When orthorhombic La4Ga3Sn (Pmm2) is calculated with r2SCAN meta-GGA, the density of states within about 0.4 eV of the Fermi level is 0.858 states/eV per atom. We ran DFT (PBEsol) on rhombohedral YRhZn3Cd (R3m) (remark: doubtful: the gap is so narrow that the bands may be inverted) and found that its hole mass (harmonic mean over directions) is 0.131 m_e. We ran r²SCAN+D3(BJ)-ATM on the point defect Hg_Ga in tetragonal BaGaAl (P4/nmm) (1/8 substitution) and found that its substitution energy is 0.29 eV. We ran r2SCAN meta-GGA on the (100) surface of MgIrZn2 (I-4m2) (5.6 Å film) (remark: doubtful) and found that its density of states within about 0.2 eV of the Fermi level is 0.386 states/eV per atom.